zirconium in P63/mmc, vacancy-mediated Ge diffusion, Zr-site substitutional–vacancy pair, vacancy also on the Zr site
functional: r²SCAN
magnetic moment of Ge (in the lowest state): 0 μB
relaxation volume (in the lowest state): -23.2 Å³
shortest Ge-Zr distance (in the lowest state): 3.02 Å

elementary step HCHO* → CH2* + O* on Cl-covered Ru(0001) with 5.9 preadsorbed Cl atoms per nm², A = 1.02 nm²
functional: r2SCAN+rVV10//rev-vdW-DF2
remark: the same calculation in rev-vdW-DF2 missed its lab check on clean surfaces' barriers
activation barrier from the adsorbed reactant: 0.93 eV
reverse activation barrier from the separately adsorbed products: 1.97 eV
energy of the transition state less that on the clean surface, both relative to the gas: 0.66 eV

gaseous YH(tBu)2, name: bis(tert-butyl)hydridoyttrium
functional: ωB97M-V//ωB97X-D3(BJ)
remark: not checked against measurements
vertical ionization energy: 7.33 eV
adiabatic ionization energy (the cation is rearranged): 6.51 eV
adiabatic electron affinity (the anion is rearranged): 0.50 eV
anion vertical detachment energy (the anion is rearranged): 0.69 eV

initially bare (110)-oriented rutile GeO2 after replacement of 2.8 × 10¹⁴ O atoms/cm² with 2 Br per atom removed, reaction O(surface) + 2 HBr(g) → 2 Br(surface) + H2O(g), cell area 1.07 nm²
functional: HSE06//r2SCAN+rVV10
remark: not checked against measurements; sensitive to the slab's thickness
mean reaction energy (from zero up to this coverage): -0.68 eV
mean reaction energy (from 1.9 per nm² up to this coverage): -0.23 eV

initially bare Mo(211), after adsorbing 2.1 S per nm², reaction H2S(g) → S(surface) + H2(g), 0.97 nm² cell
functional: rev-vdW-DF2//r2SCAN+rVV10
remark: r2SCAN+rVV10 missed its lab check; r2SCAN+rVV10's magnetism here may be an artefact
mean reaction energy (from zero up to this coverage): -2.82 eV

Y-doped ferroelectric HfO2 (Pca21, 12.5% cation substitution, 3.12% of O sites vacant for charge compensation) with dopants filling adjacent (001) cation planes one after another, zero stress, Hf28Y4O62 supercell, homogeneous switching with the polar and spacer layers exchanging roles
functional: r2SCAN+rVV10
remark: a more distorted form of the stress-free polar phase is lower
mean travel of the anions relative to the cations: 0.486 Å
effective charge of an anion over its travel: -1.93 e

gas-phase oxidative addition TaHCp2 + CH3OH → TaH2(CH3O)Cp2
functional: ωB97X-D3(BJ)
remark: the path may end in a higher isomer of the product
Hirshfeld charge on the Ta in the product: 0.41 e

Co(iPr-dad)2 adsorbed on Si-terminated CoSi2(111) precovered with 5.4 Cl per nm², 1.49 nm² cell, iPr-dad: 1,4-diisopropyl-1,4-diazabutadiene
functional: rev-vdW-DF2
longest C-C bond length within the adsorbate: 1.53 Å
longest Co-N bond length within the adsorbate: 1.93 Å
longest C-N bond length within the adsorbate: 1.48 Å